Simulation summary

Crystal, Space group, System, Functional, Remark, Top optical phonon [cm⁻¹]
Ru6Al5P, No. 71, -, DFT-PBEsol, without LO-TO splitting, 372
W4VB6, Cmmm, -, PET-MAD-S 1.6 (machine-learned potential), without LO-TO splitting, 873
RhIrNi2Al4, No. 25, -, MACE-MPA-0 (machine-learned potential), without LO-TO splitting, 343
AlB2-type CrB2, P6/mmm, +3% biaxial strain in the (0001) plane, PET-OMat-S (machine-learned potential), without LO-TO splitting, 796
Sr5CaMg4, No. 123, -, PET-OMat-S (machine-learned potential), without LO-TO splitting, 163
CaIn2I4, No. 12, -, DFT (LDA), without LO-TO splitting, 192
SrAu3, No. 166, -, DFT-PBEsol, without LO-TO splitting, 142
NiTe5, Cmmm, -, PET-OMat-S (machine-learned potential), without LO-TO splitting, 215